{"compound": "clean m-ZrO2(-111)", "system": "surface Zr atom (bonded to 6 O, and to C of the adsorbate; 1.4 Å below the adsorbate-free surface's top heavy atom) beside intact adsorbed Ru(EtCp)2, at a coverage of 0.75/nm²", "method": "r²SCAN on r²SCAN+rVV10 geometries", "ground-state partial charge on Zr from Bader analysis [e]": 2.62, "Bader charge on core-ionised Zr, counting the hole's positive charge [e]": 2.63}